Calculated properties

When the HgPb₂S₃(100) surface in C2/m (6.0 Å film) is calculated with r2SCAN+SOC, the ionisation energy is 4.66 eV.
We ran DFT-r2SCAN on a Ca dopant on a Cd site in stannite CdCu₂SnTe₄ (1 in 4) and found that its theoretical HOMO-LUMO energy gap ΔEHL is 0.237 eV.
When GeO₁₀SiSn₂Zn₂ in C2 is calculated with SG4 (remark: doubtful), the hole effective mass (harmonic mean over directions) is 1.470 mₑ.
We ran DFT-PBEsol on a Zr dopant on a Hf site (6-fold site) in Hf₃Ni₄Si₄ in Immm (1 in 9) and found that its ΔE_sub is -0.32 eV.
We ran rVV10 on neutral Se on the S site (site 2 of 3) in MoS₃SeW in Cm (36-atom cell, from the pure elements) and found that its defect formation energy is 0.65 eV.
We ran rev-vdW-DF2 on the CuHf₃(110) surface in P4/mmm (4.4 Å film) and found that its electronic DOS in a window of about ±0.2 eV centered on the Fermi energy is 1.058 states/eV per atom.
We ran DFT-HSE06 on Ca3MoO6 in R-3 and found that its theoretical largest eigenvalue gap in the neighborhood of the Fermi level is 4.115 eV and its theoretical HOMO-LUMO energy gap ΔEHL is 4.115 eV.
When the (100) surface of CoPdNi in C2/m (15.9 Å film) is calculated with DFT-PBEsol, the theoretical bandgap is 0.00 eV.
We ran BEEF-vdW on C₄Hf₂NbTi in R3m (remark: doubtful: it includes the strain energy of another functional's geometry) and found that its formation energy per atom is -0.87 eV atom⁻¹.
We ran DFT-PBEsol on Ca₂SrTe₃ in Immm (remark: without LO-TO splitting) and found that its ω_max(Γ) is 181 1/cm.
We ran DFT-HSE06 on a neutral Hf vacancy (site 1 of 4) in Hf4Zr3C2N5 in P1 (42-atom cell) and found that its electronic DOS in a window of about ±0.4 eV centered on the Fermi energy is 0.181 states/eV per atom.
We ran MACE-MPA-0 (machine-learned potential) on neutral Ar at an interstitial site in Mg₃RuSc₄ in P4/mmm (32-atom cell, from the pure elements) and found that its defect formation energy is -0.44 eV.
We ran DFT-PBEsol on neutral Sb on the As site (site 2 of 2) in Al₄As₂InSb₃ in Cm (30-atom cell, from the pure elements) and found that its defect formation energy is 0.54 eV.
We ran mBEEF on the (100) surface of Nb2Pd in Fmmm (3.6 Å film) and found that its E_vac − EF is 3.91 eV.
We ran DFT-PBEsol on the (010) surface of MgZrRh in Pnma (9.4 Å film) and found that its electronic DOS in a window of about ±0.2 eV centered on the Fermi energy is 0.625 states/eV per atom.
We ran WC on the Sn₂SrZn(010) surface in P2₁/m (4.5 Å film) (remark: doubtful: the reference from which the result counts may be unsound) and found that its surface energy is 0.74 J/m².
When CoFe₅Ni₄ in P4/mmm is calculated with r2SCAN+rVV10, the electronic DOS in a window of about ±0.2 eV centered on the Fermi energy is 0.646 states/eV per atom, the spin polarization near EF is -59.84 % and the maximum site-projected spin moment is 2.958 μ_B.
When Ba₂PdPtS₁₂ in P-1 is calculated with DFT-HSE06, the formation energy per atom is -0.68 eV atom⁻¹.
When a neutral Pt-on-Ti antisite (13-fold site) in Ti6PtGe2 in P-62m (27-atom cell, from the pure elements) is calculated with DFT-PBEsol, the defect formation energy is 0.27 eV.
When the GeTe₂Y₃(11-20) surface in P-3m1 (8.5 Å film) is calculated with DFT-r2SCAN, the electronic DOS in a window of about ±0.2 eV centered on the Fermi energy is 0.487 states/eV per atom.
We ran DFT-PBEsol on the Mo₃Si₃Ti₂(010) surface in Ibam (9.7 Å film) and found that its theoretical bandgap is 0.00 eV.
We ran DFT (LDA) on Pd₄Se in P-42₁c and found that its electronic DOS in a window of about ±0.4 eV centered on the Fermi energy is 0.583 states/eV per atom.
When In₃Se in R-3m is calculated with DFT-PBEsol, the electronic DOS in a window of about ±0.2 eV centered on the Fermi energy is 0.381 states/eV per atom and the mean magnitude of the group velocity on the Fermi surface is 9.279 10⁵ m/s.
We ran DFT-r2SCAN on Ge substituting for Ga (site 2 of 2) in GaAlSb2 in R3m (1 in 8) and found that its lattice parameter along the a axis is 4.378 angstrom, its c-axis lattice parameter is 42.55 angstrom, its average nearest-neighbor distance at the 4-coordinate dopant site is 2.713 angstrom and its relative variation of the volume per atom is 0.909 %.
We ran DFT-PBEsol on neutral Ar at an interstitial site in AsBiSr₂Zn in P2₁/m (30-atom cell, from the pure elements) (remark: doubtful: it relaxed to a cell whose proportions differ from the given one's by over 8%) and found that its defect formation energy is 1.81 eV.
When an As dopant on a S site (next to 2 Ac, 3 Na and 1 Y) in AcNa₂S₄Y in P2/m (1 in 16) is calculated with vdW-DF2, the total spin moment per cell is 1.002 μ_B.
We ran DFT-PBEsol on a Se dopant on an I site in Br₃Cs₅I₂ in C2/m (1 in 6) and found that its theoretical largest eigenvalue gap in the neighborhood of the Fermi level is 2.993 eV and its theoretical HOMO-LUMO energy gap ΔEHL is 0.186 eV.
When Nb3HfO8 in Pmmm is calculated with TPSS, the electronic DOS in a window of about ±0.4 eV centered on the Fermi energy is 0.444 states/eV per atom.
We ran PET-OMat-S+D3(BJ) (machine-learned potential) on the As₄Si₂Sr₃(001) surface in C2/c (9.3 Å film) and found that its surface energy is 0.59 J/m².
When CsMnO6At in P312 is calculated with SOGGA (remark: doubtful: the moment doesn't fit the electron count, so bands are partly filled on this k-mesh), the maximum site-projected spin moment is 2.430 μ_B.
When a Ca dopant on a Te site in beta-O₃Te (1 in 8) is calculated with PBEsol+SOC, the total spin moment per cell is 4 μ_B, the maximum site-projected spin moment is 0.362 μ_B and the largest single-atom μ_orb (magnitude) is 0.002 μ_B.
When MoN₄W₃ in Pmn2₁ is calculated with DFT-r2SCAN, the formation energy per atom is -0.23 eV atom⁻¹.